Simulation summary

At the LAK level, a neutral O vacancy in ZrO2 (P42/nmc) (24-atom cell, Zr-rich) (remark: doubtful: it includes the strain energy of another functional's geometry) shows a defect formation enthalpy ΔHf of 0.54 eV.
According to r2SCAN, a neutral Ge vacancy (next to 3 S and 3 Se) in SnGe₃SSe₃ (R3m) (32-atom cell, from the pure elements) has a defect formation enthalpy ΔHf of 0.26 eV.